ωB97M-V//r2SCAN+rVV10 run on methylated a-SiO2 slab modeling SiOCH, bearing 2.8 Si-CH3 groups and 1.4 OH groups per nm², reaction O-[C4H12NSi]* + Ta(NMe2)5 → O-Ta(NMe2)4* + [C4H12NSi]NMe2 (Ta(NMe2)5 = pentakis(dimethylamido)tantalum) at a full inhibitor layer of bis(dimethylamino)dimethylsilane (bound by SiMe2(NMe2)2 + H* → SiC4H12N* + C2H7N; 0.7 per nm²), 1.45 nm² periodic slab model (remark: not checked against measurements; one patch of a glass that a learned potential made; the slab may have a lower form) finished: energy change of reaction from isolated reactants to adsorbed products = -0.69 eV, E(separated products) − E(separated reactants) = -0.39 eV
r2SCAN run on cubic Mo (Im-3m, no. 229), off-center F on Mo's site finished: relaxation volume in a 216-site supercell = -1.5 Å3, separation between the defect atom and its nearest Mo neighbour = 2.16 Å, F defect-atom offset from the site center, Δr = 1.08 Å, Bader charge of the F defect atom = -0.79 e
r2SCAN+rVV10 run on (01-12) surface of α-AlF3 at its hexacoordinate site, ligand transfer F* + SiCl3(CH3) → Cl* + SiFCl2(CH3), which hands Cl to a top Al atom (originally bonded to 6 F), in-plane supercell area: 1.92 nm2 (remark: not checked against measurements) finished: pre-reaction adsorption energy, negative for a bound state = -0.86 eV, energy of reaction between the separated reactants and the separated products = -0.17 eV, reaction energy before product desorption, relative to the separated reactants = -1.46 eV, energy to desorb the gaseous product = 1.29 eV
HSE06 (relaxed in HSE06) run on H_i in a-In-Zn-O (In:Zn = 1:1), average over samples (remark: a learned potential made the glass; the activation energy is too high, to judge by measurements) finished: E_m (long-range, from the deepest site), q = +1 = 1.25 eV
HSE06 on r2SCAN geometries run on In-Ga-Zn oxide (amorphous, 1:3:2 metal atomic ratio), O atom (bonded to 3 Ga; 2.68 Å from the defect) at an O vacancy holding two H (charge 0; as two H on metals; the missing O was bonded to 1 In, 1 Ga and 2 Zn; nearest metals Zn at 1.7 Å, Ga at 1.9 Å, Zn at 2.3 Å, In at 2.4 Å and Zn at 3.5 Å) (remark: such values missed their lab check; a learned potential made the glass) finished: ¹⁷O QCC (C_Q) = 6.08 MHz
RPBE-D3//r2SCAN+rVV10 run on HfCl4 on the pristine SrO-terminated (001) surface of tetragonal SrTiO3, molecular adsorption, coverage 0.83 nm⁻² (remark: not checked against measurements; the real surface's reconstruction is left out; a bond of the surface opens) finished: adsorption energy, defined as E(adsorbate/surface) − E(surface) − E(free adsorbate) = -4.20 eV
r2SCAN run on wurtzite GaN doped with 8.33% La on the cation sites, zero stress, single Ga44La4N48 SQS, monodomain state (remark: the same calculation in r2SCAN+rVV10 missed its lab check) finished: 33 component of the piezoelectric strain tensor d = 3.7 pm/V, 31 component of the piezoelectric strain tensor d = -1.9 pm/V, 15 component of the piezoelectric strain tensor d = -4.3 pm/V, effective piezoelectric coefficient d33,f of a clamped film along c = 2.57 pm/V
HSE06 (partly with r2SCAN force constants) + T-matrix and Boltzmann transport run on rhombohedral ZnInGaO4 (R3m, no. 160), Au_{In}, ordered structure, +2 charge state, defect concentration 1×10²⁰ cm⁻³, electron-phonon scattering neglected (remark: the same calculation in r2SCAN missed its lab check on dopants that give free carriers; the defect's scattering is probably a little low; the change in the bonds probably reaches beyond the atoms calculated; the real, disordered material conducts heat much less well) finished: ⟨τ_ph-def⁻¹⟩ at 0.5 THz = 0.029 ns⁻¹, ⟨τ_ph-def⁻¹⟩ at 1 THz = 0.42 ns⁻¹, ⟨τ_ph-def⁻¹⟩ at 1.5 THz = 2.3 ns⁻¹, ⟨τ_ph-def⁻¹⟩ at 2 THz = 10 ns⁻¹, ⟨τ_ph-def⁻¹⟩ at 3 THz = 61 ns⁻¹, ⟨τ_ph-def⁻¹⟩ at 4 THz = 85 ns⁻¹
B2GP-PLYP-D3(BJ)//ωB97X-D3(BJ) run on gas-phase dissociation Al(NEt2) → Al + NEt2 (remark: not checked against measurements) finished: bond dissociation energy at 0 K = 3.71 eV
PBEsol on r2SCAN+rVV10 geometries run on anatase TiO2 supercell of 8 formula units with 1 Lu and 1 Ta substituting for Ti, relaxed to zero stress, lowest-energy configuration sampled, SG P2, axes as in ideal anatase, a ≤ b (remark: not checked against measurements; its symmetry isn't settled) finished: average Born effective charge of Ta along the a axis = 5.63 e, mean Born effective charge Z*_bb of Ta = 5.63 e, average dynamical effective charge of tantalum in the c direction = 6.98 e, average Born effective charge of O along the a axis = -3.04 e, mean Born effective charge Z*_bb of O = -3.04 e, average dynamical effective charge of oxygen in the c direction = -2.70 e
ωB97M-V/SMD//B3LYP-D4 run on transition state of the first step in aqueous-phase Si-N cleavage of the SiBN model compound Si(NH2)3-NHBH2 by HF plus H3O⁺, 3 further explicit waters, etchant at 1 mol/L, its parts already together, associative path; at this point: Si-O forms finished: Wiberg bond order (WBO) of the silicon–nitrogen bond to the leaving group = 0.79, charge of the central Si in Knizia's intrinsic atomic orbital scheme = 1.81 e, IAO-derived partial atomic charge on the N being displaced = -0.97 e, Wiberg bond index of the forming Si–O bond = 0.06
LAK on r2SCAN geometries run on a-InZnO (In:Zn = 5:1), O atom (bonded to 2 In and 2 Zn; 3.30 Å from the defect) at an O vacancy holding one H (charge +1; as H on metal; the missing O was bonded to 4 In and 1 Zn; nearest metals Zn at 1.9 Å, In at 2.4 Å, In at 2.6 Å, In at 2.8 Å and In at 2.8 Å) (remark: such values missed their lab check; a learned potential made the glass) finished: ¹⁷O QCC (C_Q) = -1.92 MHz